Computed values

## amorphous 1:1:4 indium-gallium-zinc oxide, Zn atom (bonded to 4 O; 3.98 Å from the defect) at an O vacancy holding two H (charge 0; as two H on metals; the missing O was bonded to 2 Ga and 1 Zn; nearest metals Zn at 1.9 Å, Ga at 1.9 Å, Ga at 2.1 Å, Ga at 3.0 Å and Ga at 3.1 Å)
DFT-r2SCAN results
remark: not checked against measurements; a learned potential made the glass; includes a lasting rearrangement of the glass; with the core hole its sign may differ
initial-state contribution to the Zn 1s binding energy shift from the average over Zn atoms in the defect-free film: -0.01 eV
defect-induced initial-state shift in the Zn 1s binding energy of the same atom: 0.19 eV

## clean (111) surface of copper, (cyclopentadienyl)tris(dimethylamido)hafnium adsorbed on a full inhibitor layer of pyridine (bound by pyridine → C5H4N* + ½ H2; 4.7 per nm²), less one molecule per cell,, 1.48 nm² cell
transition-state theory on rev-vdW-DF2//r²SCAN+rVV10 results
remark: not checked against measurements; with estimated vibrations
log10 of the first-order rate constant for molecular desorption in s⁻¹ at 150 °C: 11.8

## amorphous SiO₂ surface with an OH density of 4.1 nm⁻², reaction O-H* + MoF6 → O-MoF5* + HF at a full inhibitor layer of (dimethylamino)trimethylsilane (bound by SiMe3(NMe2) + H* → SiC3H9* + C2H7N; 2.8 per nm²), 1.45 nm² cell, gas at 10 Pa
transition-state theory on optB88-vdW//r²SCAN+rVV10 results
remark: not checked against measurements; one patch of a glass that a learned potential made; the slab has a lower form; with estimated vibrations
log10(net TOF / s⁻¹) at 250 °C, without competing reactions: -14.4
log10(net TOF / s⁻¹) at 400 °C, without competing reactions: -11.0
log10(net TOF / s⁻¹) at 550 °C, without competing reactions: -8.8

## hydrogenated amorphous silicon nitride (SiN:H) with 20% H (modelled as Si44N62H26), reaction Si-H + H2O → Si-OH + H2 of one molecule with one Si-H bond, at one 1.48 Å bond picked as typical, with the attacked Si bonded to H at 1.48, N at 1.73, N at 1.74 and N at 1.81 Å, and the leaving H to 1 Si, at the transition state
r²SCAN+rVV10 results
remark: the glass is a bond-switching model
net atomic charge on the attacked Si (Bader): 3.03 e
Bader charge on the leaving H atom: -0.65 e
Bader effective charge of the O atom originating from the molecule: -1.36 e
atoms-in-molecules (AIM) net charge of the transferred hydrogen: 0.60 e

## clean Si(001)-2×1 at an in-plane strain of −1.5%, reaction Al (adatom) + Si (top layer) → Al (top layer) + Si (adatom) (incorporation of an adatom), 2.29 nm² cell
RPBE//r²SCAN+rVV10 results
remark: not checked against measurements
energy of incorporation, negative when favorable: 0.08 eV

## wurtzite AlN alloyed with Zn and Si at 4.17% and 4.17% of the cation sites, respectively, stress-free, one quasi-random Al44Zn2Si2N48 cell
r²SCAN+rVV10 results
remark: this method missed its lab check
ordinary component of the high-frequency dielectric tensor, E ⊥ c: 4.25
high-frequency relative permittivity ε_∞ along c: 4.45

## single Au atom adsorbed on clean GaN(10-10)
transition-state theory on PBEsol with r²SCAN+rVV10's prefactor results
remark: the same calculation in r2SCAN+rVV10 missed its lab check on barriers
jump rate per path in the next-easiest direction after the easiest at 25 °C: 2.8 s⁻¹
jump rate per path in the next-easiest direction after the easiest at 100 °C: 770 s⁻¹
jump rate per path in the next-easiest direction after the easiest at 250 °C: 470000 s⁻¹
jump rate per path in the next-easiest direction after the easiest at 400 °C: 1.6e+07 s⁻¹

## Pt in place of one Mo atom in the top plane of the Mo(110) surface
r²SCAN+rVV10 on rescaled rev-vdW-DF2 geometries results
remark: the same calculation in rev-vdW-DF2 missed its lab check on pure metals
substitution energy E_sub (Pt on the Mo site, elemental solid reference states): -0.98 eV
segregation energy relative to the equivalent site 4.4 Å below the surface (negative if this site is favored): -1.32 eV

## amorphous Al₂O₃ surface with an OH density of 7.2 nm⁻², reaction WF6 → WF5* + F* at a full inhibitor layer of acetic acid (bound by AcOH + OH* → C2H3O2* + H2O; 5.4 per nm²), 1.11 nm² cell, gas at 10 Pa
transition-state theory on rev-vdW-DF2//r²SCAN+rVV10 results
remark: not checked against measurements; from a constrained structure, not a true saddle; one patch of a glass that a learned potential made; the reference layer relaxed to a lower form; the slab has a lower form; with estimated vibrations
lg(k/s⁻¹) for the reaction starting from the adsorbed state, 400 °C: -0.8

## a free-standing (001) film of 4 cation layers cut from tetragonal (P42/nmc) ZrO2, indexed on a 3.6 × 3.6 × 5.2 Å cell, bare
r²SCAN+rVV10 results
remark: not checked against measurements
average bond length of 2-fold coordinated surface O: 2.03 angstrom
average net atomic charge (Bader) of surface oxygen with 2 cation neighbors: -1.27 e
average bond length of 4-fold coordinated surface O: 2.26 angstrom
average net atomic charge (Bader) of surface oxygen with 4 cation neighbors: -1.34 e

## reaction Rh(C2H4)2Cp(g) + 23/2 H2(g) → Rh(s) + 9 CH4(g)
CCSD(T) with measured sublimation enthalpies results
298 K reaction enthalpy: -9.34 eV

## CuAu-ordered Ga₀.₅Al₀.₅As, Zn interstitial defect, an ordered alloy
DD-RSH-CAM results
remark: a lower state may be missing; a charge may not be stable; this method missed its lab check on levels
ZPL for capture of a valence-band hole (initial charge state +1): 1.20 eV
d_FC (hole capture, initial charge state +1): 0.11 eV
free-to-bound emission peak (radiative hole capture, initial q = +1): 1.09 eV
spectral width of the emission at T = 300 K (h⁺ capture, initial q = +1): 0.17 eV

## amorphous-phase InGaZnO₄, In atom (with a share of the trapped electrons; neighbours O at 2.06, 2.15 and 2.16 Å; nearest metal In at 2.87 Å; 3.64 Å from the defect) at an O vacancy holding one H (charge -1; as H on metal; the missing O was bonded to 2 In and 1 Zn; nearest metals In at 2.0 Å, In at 2.1 Å, Zn at 2.4 Å, Ga at 2.8 Å and Ga at 2.9 Å)
LAK ΔSCF on r²SCAN geometries results
remark: not checked against measurements; a learned potential made the glass; metals trap two of the electrons, and in HSE06 such forms are almost never as stable as charge +1; without the cell's charged background, about 0.2 eV higher per unit of positive charge
In 3d chemical shift in binding energy, referenced to the average of all In sites in the defect-free film: -0.53 eV

## clean NiAl(110) slab, C atom (in a molecule with no bond to the surface; bonded to H, 2 C and Ru; one of 8 alike) of intact adsorbed Ru(EtCp)2, coverage 1.08 per nm²
r²SCAN+rVV10 results
length of the C–H bond: 1.08 angstrom
d(C–C): 1.43 angstrom
length of the C–Ru bond: 2.19 angstrom
vertical offset Δz from the highest non-H atom of the pre-adsorption surface: 3.5 angstrom

## bare ZrN(100), recoil ejection of N from the surface, kick along the outward normal to the N atom, which has 5 N-Zr bonds to the surface and is outermost, 0.84 nm² cell at 0 K
r²SCAN+rVV10 on r²SCAN geometries results
remark: not checked against measurements
unrelaxed binding energy of N (cost of removal as a neutral atom, all atoms fixed): 8.50 eV

## superlattice of alternating (001) layers of rock-salt SrO and BaO, 2 and 2 cation planes in turn, stress-free, space group P4/nmm, pseudocubic axes a ≤ b
DFT-PBEsol results
remark: the same calculation in r2SCAN+rVV10 missed its lab check
soft-mode frequency along the a axis: 126 1/cm
soft-mode frequency along the b axis: 126 1/cm
soft phonon frequency for polarization along c: 116 1/cm
soft-mode fraction of the ionic dielectric constant along a: 0.81
fraction of the b-axis ionic permittivity due to the soft mode: 0.81
ratio of the soft-mode dielectric strength to the ionic permittivity along c: 0.68